Compound & Symmetry & Case & Functional & Result \\
\hline
ZnAc$_2$BaTe$_5$ & #140 & temperature: 900, bands: hse06, carriers: electrons, doping: 19 & strained cells' stresses (r2SCAN) & longitudinal modulus, as AMSET was given it 65 GPa \\
double perovskite strontium aluminum tantalate & - & temperature: 300, grain: 20 & hybrid DFT (HSE06) & lattice thermal conductivity along c at 300 K by the Boltzmann equation in HSE06 8.41 W/(m K) \\
thallium(I) metaborate (TlBO$_2$) & #76 & - & DFT (r2SCAN) & formation energy -2.0 eV per atom \\
InLiSi & #216 & - & hybrid DFT (HSE06) & calculated band gap 0.5 eV \\
RbYSiO4 & P212121 & temperature: 300 & Boltzmann equation in PET-MAD, on a structure that the potential relaxed and DFT didn't & share of the lattice thermal conductivity that is tunnelling between modes at 300 K by the Boltzmann equation in a learned potential 28.00 %; share of the heat-carrying phonons' scattering that is by four-phonon collisions at 300 K by the Boltzmann equation in a learned potential 7.0 %; free path beyond which half of the heat is carried at 300 K by the Boltzmann equation in a learned potential 5.1 nm; lattice thermal conductivity along a at 300 K by the Boltzmann equation in a learned potential 1.81 W/(m K); lattice thermal conductivity along b at 300 K by the Boltzmann equation in a learned potential 1.63 W/(m K); lattice thermal conductivity along c at 300 K by the Boltzmann equation in a learned potential 1.26 W/(m K) \\
Bi$_4$Na$_9$K$_2$Rb & #123 & - & r2SCAN+rVV10 & volume 29 Å³ per atom \\
Zr$_9$Hf$_3$Mg$_4$C$_3$N$_{13}$ & #160 & - & DFT (r2SCAN) & ratio of the second-greatest to the greatest of the three principal plasma energies 1; share of sunlight that a flat surface absorbs 52 %; transmittance of daylight through a film 200 nm thick 8 %; plasmonic quality −ε1/ε2 at 555 nm 0.00; reflectance at 555 nm 9 %; contrast of the reflectance between polarisations at 555 nm 0 points \\
Ga2Se5 & P21212 & - & r2SCANh & volume 26 Å³ per atom \\